Simulation summary

With ωB97M-V//ωB97X-D3(BJ), we obtain for the gas-phase dissociation Nb(vinyl)Cl4 → NbCl4 + C2H3 (remark: not checked against measurements) a bond dissociation energy at 0 K of 1.90 eV.
With ωB97X-D3(BJ), we obtain for gaseous GaMe(OMe)⁻ (singlet, anion of: methoxo(methyl)gallium) a zero-point energy of 2.026 eV.
Calculations on Ta_In in ZnInGaO4 [R3m] (ordered cell, defect charge +2) with DFT-r2SCAN yield an on-site force constant of Ta (softest direction) of 17.0 eV/Å², an on-site force constant of Ta (intermediate direction) of 28.1 eV/Å² and an on-site force constant of Ta (stiffest direction) of 28.1 eV/Å².
Calculations on the aqueous cleavage of the Si-O bond of Si(OH)2-O in the ring Si(OH)2O(Si(OH)2O)2 (a cluster model of strained SiO2) by HF with H3O⁺ (associative mechanism, 3 additional explicit waters, preformed etchant complex at 1 mol/L) with ωB97M-V/SMD//B3LYP-D4 (remark: this method missed its lab check; in ωB97M-V/SMD it lies below a neighboring minimum, so is no barrier from that side) yield a Gibbs energy of the second transition state relative to the separated reactants (H transfer, 25 °C) of 34.3 kJ/mol.
Calculations on the initial uptake of Mo(CO)6 after the inhibitor benzotriazole (100 Pa; a full layer wherever it stays) on bare W(110) surface versus an amorphous Si3N4 surface with 4.3 NH2 per nm² and 4.3 NH per nm² (precursor supplied at 10 Pa) with transition-state theory on rev-vdW-DF2//r2SCAN+rVV10 (no better than guessing on published processes) (remark: this method missed its lab check on sticking probabilities; first steps on ideal surfaces, not a film's selectivity; one patch of a glass that a learned potential made; the limits are for a further step that takes 1 s or no time; the slab has a lower form; this approach missed its lab check on selectivity; uptake on W(110) is rough) yield a lower limit of log10 of the uptake rate on W(110) over that on Si3N4 (250 °C) of 14.0, a lower limit of log10 of the uptake rate on W(110) over that on Si3N4 (350 °C) of 9.3, a upper limit of log10 of the uptake rate on W(110) over that on Si3N4 (250 °C) of 17.7 and a upper limit of log10 of the uptake rate on W(110) over that on Si3N4 (350 °C) of 15.3.
Calculations on the O-decorated (10-12)[1-210] symmetric tilt grain boundary in hcp Ru (1.46 solute atoms/nm²) with DFT-PBEsol (remark: the same calculation in r2SCAN missed its lab check) yield a segregation energy from its most stable site in bulk Ru (negative if bound) (most stable site) of -1.31 eV.
With r2SCAN+rVV10, we obtain for monoclinic (P21/c) HfO2 with Ba on 3.12% of the cation sites and compensating vacancies on 1.56% of the O sites (clamped to the polar phase's (111) plane at 0% biaxial strain, in its own lowest orientation, one quasi-random Hf31BaO63 cell) (remark: not checked against measurements; the monoclinic phase is strongly distorted) a mean static permittivity (at fixed strain) of 24.3, a static permittivity normal to the film (at fixed strain, with its long axis at about 55° to the film's normal, its twofold axis at about 55° to the film's normal and the normal within its acute angle) of 19.9, a mean optical permittivity of 4.53, a lowest principal static permittivity (at fixed strain) of 15.9, a middle principal static permittivity (at fixed strain) of 21.8 and a highest principal static permittivity (at fixed strain) of 35.1.
Calculations on Cu_Ti in rutile TiO2 [P4_2/mnm] (charge 0, spin 3/2, about C1 symmetry, nucleus: O with 2 Ti at 1.88 to 1.93 Å and 1 Cu at 1.99 Å, 1.99 Å from the atom with the most spin, mean of 3 alike) with r2SCAN on HSE06 geometries (remark: a lower, rearranged state exists) yield a quadrupole coupling eQVzz/h of ¹⁷O of -3.62 MHz and a net spin on the atom (in its Voronoi cell) of 0.149 electrons.
Calculations on CH3C-covered Al/Rh-terminated RhAl(110) (supercell area of 1.01 nm²) with RPBE//rev-vdW-DF2 (remark: not checked against measurements; at best metastable in rev-vdW-DF2; a forced packing, past saturation) yield a mean formation energy per adsorbate (11.9 per nm², against CH4(g) and H2(g)) of 4.32 eV.
Calculations on Mo_i in wurtzite InN (with Δμ_Mo = -1.07 eV relative to the elemental phase) with r2SCAN with HSE06 band edges (remark: an unsure finite-size correction; a lower state may be missing; the guest may have taken a host atom's site; not checked against measurements) yield a formation energy with Fermi level at valence band top (charge +6) of 0.38 eV.
With ωB97M-V//r2SCAN+rVV10 with a CCSD(T) cluster correction, we obtain for the etch step (*Si)SiCl3 → *SiCl + SiCl2(g) (SiCl2 leaving; once the site has reacted with 2 HCl) on Si(100)-(2×1), with one H on each dimer atom (1.18 nm² cell) (remark: not checked against measurements) a reaction energy (to the adsorbed products, before desorption) of 1.52 eV.
Calculations on substitutional N on the Si site with added H near the Al2O3/Si(001) interface (top interface Al2O3/Si(001), no. 1, 3.5 Å on the Si side) with DFT-HSE06 (remark: one site in one model; includes a wider rearrangement of the stack; the passivant doesn't stay bonded at the defect; not checked against measurements) yield a binding energy (positive if bound) relative to a free H atom (Fermi level at the VBM of Si) of 2.56 eV.